Computed values

Task: estimate the r²SCAN result for GaAlNAs [P3m1].
Answer: theoretical density 4.653 g cm⁻³, mean nearest-neighbor separation 2.059 Å, length of lattice vector a 3.586 Å, c lattice constant 5.948 Å and average distance from the As site to its 4 nearest neighbors 2.362 Å